First-principles data

At the DFT-r2SCAN level, Bi on Si's site next to S on Si's site in diamond cubic Si in Fd-3m (charge 0, Cs but nearly C3v symmetry) shows a S–Si separation averaged over 3 neighbours of the defect's sulfur atom (64-site supercell, single-k-point sampling) of 2.314 Å and a total spin magnetic moment of 1 μB. At the LC-ωPBE-D3(BJ)/SMD//B3LYP-D4 level, the aqueous reaction Si(OH)2(NHSiH3)(OP(O)(OH)2) + H2O2 → SiH3(NH2) + Si(OH)2(OOH)(OP(O)(OH)2) (solutes in molecular (undissociated) form, 1 M in pure water, implicit solvation only) (remark: checked against only a few measurements) shows a Gibbs free energy of reaction at 25 °C of -3.0 kJ/mol. At the r²SCAN on HSE06 geometries level, O_i–Mg_Si in 4H-SiC in P63mc (4H polytype, charge -1, spin 1/2, on the quasi-cubic site of Si, about Cs symmetry, nucleus: C with 1 O at 1.35 Å, 2 Si at 1.81 Å and 1 Mg at 2.34 Å, with the most spin) shows a Voronoi spin population of the atom of 0.645 electrons. According to LAK on r²SCAN geometries, an O atom (neighbours Ga at 1.86 Å (which has 4 O), Ga at 1.96 Å (5 O), Ga at 1.98 Å (4 O); 5.26 Å from the defect) at an O vacancy (charge +1; the missing O was bonded to 3 Ga; nearest metals Ga at 2.1 Å, Ga at 2.5 Å, Ga at 2.6 Å, Zn at 2.7 Å and Ga at 3.5 Å) in amorphous In-Ga-Zn oxide (In:Ga:Zn = 1:3:2) (remark: a learned potential made the glass; this form is never the stable one in HSE06) has a s-projected atomic spin population (PAW sphere) of 0.010 electrons and a spin-up minus spin-down p occupancy of the atom's PAW sphere of 0.098 electrons. At the LAK on r²SCAN geometries level, an O atom (bonded to 3 Ga; 3.16 Å from the defect) at an O vacancy holding one H (charge -1; as H on metal; the missing O was bonded to 3 Ga; nearest metals Ga at 1.8 Å, Ga at 1.8 Å, Ga at 2.6 Å, Ga at 3.4 Å and Ga at 3.5 Å) in amorphous InGaO_x (In/Ga = 1/5) (remark: such values missed their lab check; a learned potential made the glass; metals trap two of the electrons, and in HSE06 such forms are almost never as stable as charge +1; includes a lasting rearrangement of the glass) shows a ¹⁷O quadrupole coupling C_Q (eQV_zz/h) of 4.86 MHz. According to r²SCAN ΔSCF, the nearest metal to an H on metal at an O vacancy holding one H (charge -1; with two electrons trapped on metals) in a-In–Ga–Zn–O with cation ratio In:Ga:Zn = 10:1:1 (remark: not checked against measurements; a learned potential made the glass; without the cell's charged background, about 0.2 eV higher per unit of positive charge; most sites may ionize in a larger cell; some sites aren't minima in HSE06; some sites include a lasting rearrangement of the glass; most sites are probably less stable than at charge +1) has an In 3d BE shift vs. the defect-free film's In mean (average of 17 In sites) of 0.02 eV, an In 3d BE shift vs. the defect-free film's In mean (lowest of 17 In sites) of -0.38 eV, an In 3d core-level binding energy shift relative to the In average in the defect-free film (maximum over 17 sites where the atom is In) of 0.41 eV, an average In 3d binding energy of the 11 sites bonded to 4 O and 1 H minus the average for In in the defect-free film of 0.09 eV and an average In 3d binding energy of the 6 sites bonded to 5 O and 1 H minus the average for In in the defect-free film of -0.09 eV. At the optB88-vdW//rev-vdW-DF2 level, the reaction CH2CH* → CH2* + CH* on Al-terminated D023-ZrAl3(110) (remark: not checked against measurements) shows a Δ_rE for separately adsorbed species of -0.53 eV. At the r²SCAN ΔSCF on r²SCAN+rVV10 geometries level, a Hf atom (bonded to 4 N, and to O and F of the surface) of intact adsorbed Hf(NMe2)4 on fluorinated monoclinic HfO2(001), with 7.6 bridging F per nm² (coverage 0.95 per nm²) (remark: its lab check passed, but had no case like this; one of several forms of this termination; the surface is metastable, as it has a lower form; its calibration, in a metal, may not carry over; less sure for a transition metal in a compound) shows a Hf 4f7/2 core ionization energy (relative to the vacuum level of the surface with no adsorbate, calibrated using one experimental peak) of 21.58 eV. According to DFT-HSE06, Vac_N–Sc_Ga in hexagonal GaN (charge -1, spin 1, about Cs symmetry, nucleus: Ga with 4 N at 1.94 to 1.95 Å, 5.08 Å from the atom with the most spin) (remark: the ground state is unsure) has a Voronoi spin population of the atom of 0.012 electrons, a s-projected spin magnetization within the atom's PAW sphere of 0.004 electrons, a site-projected net spin of p character (PAW sphere) of 0.006 electrons and a d-projected spin magnetization within the atom's PAW sphere of 0.002 electrons. According to harmonic transition-state theory on optB88-vdW//rev-vdW-DF2, the bond-breaking step RhCl(PF3)2* → Rh(PF3)2* + Cl* on silicon-precovered rhodium (211), 4.5 Si nm⁻² (slab area 1.78 × 10⁻¹⁴ cm² per cell) (remark: the same calculation in rev-vdW-DF2 missed its lab check on clean surfaces' barriers; a bond is so stretched that an adsorbate may be little more than its pieces; it may split as it lands; the barrier may be far too high, as the path may not begin at the reactant's lowest pose; the barrier may be far too high, as the top wasn't joined to the reactant; no saddle, as the path falls straight to the products; may be too fast, as any rise to the separated fragments isn't counted) has a log10 k_fwd (s⁻¹) at 200 °C of 9.5, a log10 k_fwd (s⁻¹) at 300 °C of 10.0 and a log10 k_fwd (s⁻¹) at 400 °C of 10.3. At the DFT-r2SCAN level, a Bi_Si center in NiSi in Pnma (chemical-potential range limited by precipitation of the pure elements or by vacancies forming spontaneously, without other compounds as competing phases) (remark: not checked against measurements) shows a heat of solution of bulk bismuth at the Ni-rich limit of 2.04 eV and a heat of solution of bulk bismuth at the Si-rich limit of 2.99 eV. At the r²SCAN with HSE06 band edges + a polaron self-interaction correction level, a Sn_C center in Si2CN4 in Aea2 (μ_Sn − μ_Sn(elemental) = 0 eV, μ_C − μ_C(elemental) = 0 eV) (remark: the host itself is unstable; the chemical potentials are unsure; not converged with the cell's size; not checked against measurements) shows a formation energy at the VBM for charge state +1 of 3.40 eV. At the DFT-HSE06 level, H_i–C_O in ordered Hf0.5Zr0.5O2 in Pc (on the O sublattice with 2 Hf and 2 Zr neighbours, average bond length 2.19 Å, total magnetization 1 μB for q = -2 and 0 μB for q = -3, in a metastable structure at q = -2) (remark: one charge is never the lowest (negative U)) shows an E(-2/-3) - E_VBM of 2.94 eV and an E_CBM - E(-2/-3) of 2.68 eV. According to HSE06 at r²SCAN's lattice, H_i–Na_Ca in CaF2 in Fm-3m (charge 0, C2v symmetry, local vibrational mode: the highest of 4, an asymmetric F-H-F stretch) has a harmonic frequency ω of 1612 cm^-1. According to r²SCAN+rVV10//rev-vdW-DF2, the reaction HCHO* → CH2* + O* on Ru(0001) precovered with 1.9 (MeCp) per nm² (1.59 nm² cell) (remark: not checked against measurements) has a Δ_rE for separately adsorbed species of -1.08 eV. According to binary-encounter-Bethe (BEB) theory on G0W0 levels//ωB97X-D3(BJ), gaseous Te(NEt2)(OH) (name: (diethylamido)(hydroxo)tellurium) (remark: not checked against measurements) has a total electron impact ionisation cross-section at 8 eV of 0.0105 Å², a total electron impact ionisation cross-section at 10 eV of 0.803 Å², a total electron impact ionisation cross-section at 12 eV of 1.78 Å², a total electron impact ionisation cross-section at 15 eV of 4.13 Å², a total electron impact ionisation cross-section at 20 eV of 8.86 Å² and a total electron impact ionisation cross-section at 30 eV of 15.5 Å².